Computed values

formula, space group, case, method, remark, result
unpassivated silicon (100) in the p(2×2) tilted-dimer structure, -, "C atom (bonded to 3 H and C; one of 4 alike) of intact adsorbed SiH2(NEt2)2, coverage 0.42 per nm²", r2SCAN on r2SCAN+rVV10 geometries, "partly dissociated, with a bond stretched by over 18%; at best metastable, as a reacted form is lower", ground-state QTAIM charge of C -0.04 e; Bader charge of C with the core hole (hole charge included) -1.11 e; increase in the adsorbate's Bader electron population with the core hole (an overestimate of the charge transfer) 0.25; peak-to-peak variation of the initial-state carbon 1s shift among like atoms 0.20 eV
bixbyite indium sesquioxide, "Ia-3, No. 206", "complex formed by indium-site tungsten and oxygen-site carbon (W_In–C_O), charge +3, on the In site with 6 O at 2.13 to 2.23 Å, atom: C with 1 O at 1.53 Å, 1 W at 1.90 Å and 2 In at 2.39 to 2.42 Å, part of the defect", r2SCAN, -, C Bader charge q (ground state) -0.58 e
bare Ir(111), -, "C atom (bonded to O and Co, and to Ir of the surface; one of 4 alike) of intact adsorbed dicobalt hexacarbonyl tert-butylacetylene, coverage 0.63 per nm²", r2SCAN on r2SCAN+rVV10 geometries, "partly dissociated, with a bond stretched by over 18%; at best metastable, as a reacted form is lower", ground-state QTAIM charge of C 0.84 e; Bader charge of C with the core hole (hole charge included) 0.16 e; increase in the adsorbate's Bader electron population with the core hole (an overestimate of the charge transfer) 1.04; peak-to-peak variation of the initial-state carbon 1s shift among like atoms 0.24 eV
fluorinated monoclinic HfO2(001) with 7.6 × 10¹⁴ bridging F atoms/cm², -, "C atom (bonded to H, O and 2 C) of intact adsorbed iPrOH, coverage 0.95 per nm²", r2SCAN on r2SCAN+rVV10 geometries, "one of several forms of this termination; the surface is metastable, as it has a lower form", ground-state QTAIM charge of C 0.43 e; Bader charge of C with the core hole (hole charge included) -0.61 e; increase in the adsorbate's Bader electron population with the core hole (an overestimate of the charge transfer) 0.11
unpassivated germanium (100) in the p(2×2) tilted-dimer structure, -, "C atom (in C4H10Ga; bonded to 2 H, C and Ga; one of 2 alike) of reacted GaEt3 (split into C4H10Ga (on Ge) and C2H5 (on Ge)), coverage 0.78 per nm²", r2SCAN on r2SCAN+rVV10 geometries, other products may be lower, ground-state QTAIM charge of C -0.32 e; Bader charge of C with the core hole (hole charge included) -1.17 e; increase in the adsorbate's Bader electron population with the core hole (an overestimate of the charge transfer) 0.30; peak-to-peak variation of the initial-state carbon 1s shift among like atoms 0.08 eV
bare h-La2O3(0001), -, "C atom (bonded to 3 H and N; one of 4 alike) of intact adsorbed SiMe2(NMe2)2, coverage 0.83 per nm²", r2SCAN on r2SCAN+rVV10 geometries, "a little less sure, as it converged slowly", Bader charge of C with the core hole (hole charge included) -0.77 e; increase in the adsorbate's Bader electron population with the core hole (an overestimate of the charge transfer) 0.15
OH-terminated α-cristobalite SiO2(101) bearing 4.9 single Si–OH groups per square nanometer, -, "C atom (bonded to 3 H and C; one of 6 alike) of intact adsorbed La(iPrCp)3, coverage 0.61 per nm²", r2SCAN on r2SCAN+rVV10 geometries, -, ground-state QTAIM charge of C 0.10 e
amorphous InGaZnO4 with a surface OH density of 6.9 nm⁻², -, "C atom (in C2H5Al; bonded to 2 H, C and Al) of the adsorbed product of the step O-H* + O-AlEt2* → (O)2AlEt* + C2H6 (earlier: AlEt3 monomer binds at O-H and loses Et as C2H6), coverage 0.86 per nm²", r2SCAN on r2SCAN+rVV10 geometries, "one small patch, and a learned potential made the glass; the surface is metastable, as it has a lower form; the product may have lower forms", ground-state QTAIM charge of C -0.53 e; Bader charge of C with the core hole (hole charge included) -1.28 e; increase in the adsorbate's Bader electron population with the core hole (an overestimate of the charge transfer) 0.15
"(2×2)-O/Ru(0001) (0.25 ML, hcp hollow)", -, "C atom (bonded to 2 H, N and C; C-N 1.46 Å, C-C 1.53 Å; one of 3 alike) of intact adsorbed Hf(NEtMe)4, coverage 0.57 per nm²", r2SCAN on r2SCAN+rVV10 geometries, "the hole is probably overscreened in this small cell; a charge-transfer final state, so the main line may lie higher", Bader charge of C with the core hole (hole charge included) -0.72 e; increase in the adsorbate's Bader electron population with the core hole (an overestimate of the charge transfer) 0.46
hydroxylated (0001) surface of α-Al2O3 with a bridging OH density of 15.3 nm⁻², -, "C atom (in a molecule with no bond to the surface; bonded to O and 2 C; one of 6 alike) of intact adsorbed Ir(acac)3, coverage 0.73 per nm²", r2SCAN on r2SCAN+rVV10 geometries, -, ground-state QTAIM charge of C 0.69 e; Bader charge of C with the core hole (hole charge included) -0.41 e; increase in the adsorbate's Bader electron population with the core hole (an overestimate of the charge transfer) 0.05; peak-to-peak variation of the initial-state carbon 1s shift among like atoms 0.05 eV
bare (010)-oriented β-Ga2O3 surface, -, "C atom (bonded to 3 H and Si; C-Si 1.88 Å) of intact adsorbed SiMe2(NMe2)2, coverage 0.73 per nm²", r2SCAN on r2SCAN+rVV10 geometries, "the surface is metastable, as it has a lower form; at best metastable, as a reacted form is lower", ground-state QTAIM charge of C -0.73 e; Bader charge of C with the core hole (hole charge included) -1.40 e; increase in the adsorbate's Bader electron population with the core hole (an overestimate of the charge transfer) 0.15
clean (111) surface of rhodium, -, "C atom (bonded to H, 2 C and Ru; C-C 1.41 to 1.43 Å, C-Ru 2.27 Å; one of 5 alike) of intact adsorbed RuCp2, coverage 1.01 per nm²", r2SCAN on r2SCAN+rVV10 geometries, "partly dissociated, with a bond stretched by over 18%; at best metastable, as a reacted form is lower", ground-state QTAIM charge of C -0.09 e; Bader charge of C with the core hole (hole charge included) -1.25 e; increase in the adsorbate's Bader electron population with the core hole (an overestimate of the charge transfer) 0.82; peak-to-peak variation of the initial-state carbon 1s shift among like atoms 0.25 eV
bare W(110), -, "C atom (bonded to 3 H and C) of intact adsorbed RuCpEt(CO)2, coverage 0.88 per nm²", r2SCAN on r2SCAN+rVV10 geometries, -, ground-state QTAIM charge of C 0.01 e; Bader charge of C with the core hole (hole charge included) -1.12 e; increase in the adsorbate's Bader electron population with the core hole (an overestimate of the charge transfer) 0.61
amorphous Ta2O5 with a surface OH density of 4.7 nm⁻², -, "C atom (in C9H17N2Zr; bonded to H, 2 C and Zr; one of 5 alike) of the adsorbed product of the step O-H* + ZrCp(NMe2)3 → O-Zr(C5H5)(NMe2)2* + HNMe2, coverage 0.79 per nm²", r2SCAN on r2SCAN+rVV10 geometries, "one small patch, and a learned potential made the glass; the surface is metastable, as it has a lower form; the product may have lower forms", ground-state QTAIM charge of C -0.15 e; Bader charge of C with the core hole (hole charge included) -1.24 e; increase in the adsorbate's Bader electron population with the core hole (an overestimate of the charge transfer) 0.10; peak-to-peak variation of the initial-state carbon 1s shift among like atoms 0.16 eV
hydroxylated (-111) surface of monoclinic ZrO2 with 4.5 bridging OH groups per nm², -, "C atom (bonded to 2 O, and to O and Zr of the surface) of intact adsorbed CO2, coverage 0.75 per nm²", r2SCAN on r2SCAN+rVV10 geometries, "a bond of the surface opens; less sure, as electrons probably drifted into a level that the hole pulls down", Bader charge of C with the core hole (hole charge included) 0.93 e; increase in the adsorbate's Bader electron population with the core hole (an overestimate of the charge transfer) 0.84
bare (001) surface of C54-TiSi2, -, "C atom (bonded to 3 H and N, and to Ti of the surface; one of 2 alike) of intact adsorbed Ta(NMe2)5, coverage 0.64 per nm²", r2SCAN on r2SCAN+rVV10 geometries, "the thin slab distorts; the surface is metastable, as it has a lower form; at best metastable, as a reacted form is lower", ground-state QTAIM charge of C 0.38 e; Bader charge of C with the core hole (hole charge included) -0.80 e; increase in the adsorbate's Bader electron population with the core hole (an overestimate of the charge transfer) 0.41